Calculated properties

Ni2In-type barium fluoride by DFT-PBEsol -> formation energy -3.81 eV per atom [experiment: BaF2 (Fm-3m): formation enthalpy = -1207.1 kJ/mol (298 K)]
Ag3Sn4 (space group R-3m) by DFT-PBEsol -> formation energy 0.00 eV per atom
GaInZn₂Ti₂ (space group P-6m2) by OFR2 (remark: doubtful: it includes the strain energy of another functional's geometry) -> formation energy -0.23 eV per atom
Al₄RuCuCo₆ (space group I4mm) by DFT (LDA) (remark: doubtful: it includes the strain energy of another functional's geometry) -> formation energy -0.25 eV per atom
GaInAsP (space group P-4m2) by DFT-PBEsol -> formation energy -0.25 eV per atom
SnCu₂S₂Se (space group Cmc2₁) by DFT (r2SCAN) -> formation energy -0.40 eV per atom
K₂GeSeTe (space group P2₁/m) by DFT-PBEsol -> formation energy -0.74 eV per atom
W₃Nb (space group Immm) by hybrid DFT (HSE06) (remark: doubtful: it includes the strain energy of another functional's geometry) -> formation energy -0.06 eV per atom
Al₃Fe₄Ge (space group P4/mmm) by AM05 (remark: doubtful: it includes the strain energy of another functional's geometry) -> formation energy -0.35 eV per atom
AlZn₄ (space group Cmmm) by GAM (remark: doubtful: it relaxed to a cell whose proportions differ from the given one's by over 8%) -> formation energy 0.26 eV per atom
NbTiO₄ (space group Cmmm) by DFT (LDA) (remark: doubtful: it includes the strain energy of another functional's geometry) -> formation energy -3.17 eV per atom
Ga₅InN₆ (space group P3m1) by MACE-MPA-0+D3(BJ) (machine-learned potential) -> formation energy -0.49 eV per atom
Ag₂LiCsTe₂ (space group P-3m1) by hybrid DFT (HSE06) -> formation energy -0.73 eV per atom
TiHf₂Te₃H₆ (space group Cm) by DFT (r2SCAN) -> formation energy -0.52 eV per atom
MgAg₂GeS₂Te₂ (space group Fmm2) by r2SCAN+SOC -> formation energy -0.44 eV per atom
Be₂LiNaSb₂ (space group P-3m1) by PET-OMAD-S (machine-learned potential) -> formation energy -0.20 eV per atom
SrGa₂ (strontium digallide) (space group I4₁/amd) by DFT (r2SCAN) -> formation energy -0.56 eV per atom
IrPtBaGe₂ (space group I-4m2) by optPBE-vdW -> formation energy -0.65 eV per atom
Sn₃Ge₂Si₃ (space group Cm) by optB88-vdW (remark: doubtful: it includes the strain energy of another functional's geometry) -> formation energy 0.14 eV per atom
Nb₂TiCN₂ (space group I4/mmm) by DFT-PBEsol -> formation energy -1.22 eV per atom
SnAl₂SrSi (space group I4mm) by DFT-PBEsol -> formation energy -0.25 eV per atom
AlVCdO₄ (space group Imma) by DFT-PBEsol -> formation energy -2.21 eV per atom
Sn₂Cu₂LaBa (space group P-3m1) by MACE-MPA-0 (machine-learned potential) -> formation energy -0.52 eV per atom
BiZnCl (space group Cmcm) by r2SCAN+D3(BJ) -> formation energy -0.57 eV per atom